KAgThCl6 (potassium silver thorium chloride) [P-6] by r2SCAN+rVV10 => heat of formation -2.1 eV atom⁻¹
CsIn3Br4 (cesium indium bromide) [Pmmn] by r2SCAN+rVV10 => heat of formation -1.0 eV atom⁻¹
Na3VO4 (sodium vanadium oxide) [P21/c] by DFT (r2SCAN) => heat of formation -2.3 eV atom⁻¹ [experiment: Na3VO4 (phase not stated): formation enthalpy = -1756 kJ/mol (hexagonal)]
intermetallic Pt2In2Pb [P63/mmc] by DFT (r2SCAN) => heat of formation -0.5 eV atom⁻¹
orthorhombic BeSiN2 by DFT (r2SCAN) => heat of formation -1.4 eV atom⁻¹
intermetallic Ba2PdAg [Fm-3m] by DFT (r2SCAN) => heat of formation -0.4 eV atom⁻¹
Y2CuO2I3 [P21/m], spin polarization neglected by r2SCAN+rVV10 => heat of formation -2.3 eV atom⁻¹
Ca2CuO2Cl [R-3m] by DFT (r2SCAN) => heat of formation -2.4 eV atom⁻¹
YIr3B2 (yttrium iridium boride) [P6/mmm] by r2SCAN+rVV10 => heat of formation -0.7 eV atom⁻¹
CsSnCl3 (cesium tin chloride) [Pnma] by r2SCAN+rVV10 => heat of formation -1.7 eV atom⁻¹
YAcAl2O6 (yttrium actinium aluminum oxide) [R32] by DFT (r2SCAN) => heat of formation -3.6 eV atom⁻¹
MgPt3B (magnesium platinum boride) [P4mm] by DFT (r2SCAN) => heat of formation -0.5 eV atom⁻¹
Cu3TaTe2Se2 [Cmm2] by r2SCAN+D4 => heat of formation -0.4 eV atom⁻¹
LaSnI [R-3m] by r2SCAN+rVV10 => heat of formation -1.2 eV atom⁻¹
Ir3Ge7 (iridium germanide) [Im-3m] by DFT (r2SCAN) => heat of formation -0.2 eV atom⁻¹
WOSe3 [C2/c] by r2SCAN+rVV10 => heat of formation -0.6 eV atom⁻¹